Calculated properties

Task: estimate the PBEsol on HSE06 geometries result for F on O's site next to N on O's site in anatase TiO2 (space group I41/amd) (charge +1, spin 1/2, about Cs symmetry, nucleus: Ti with 4 O at 1.85 to 1.93 Å, 1 N at 2.00 Å and 1 F at 2.26 Å, 2.0 Å from the atom with the most spin) (remark: this charge is never the stable one).
Answer: A$_{iso}$(⁴⁷Ti) 3.76 MHz, ⁴⁷Ti anisotropic hyperfine coupling b (A∥ = a + 2b) 0.24 MHz, quadrupole coupling constant eQV_zz/h for titanium-47 34.9 MHz and atomic spin population (Voronoi partitioning) -0.018 electrons